Simulation summary

When TiPtNiZn in I-4m2 (-1.5% uniaxial strain along [100]) is calculated with r²SCAN (remark: doubtful: the average over energy may be far from the value at the Fermi level itself, and can even change the other way), the density of states within about 0.2 eV of the Fermi energy is 0.452 states/eV per atom.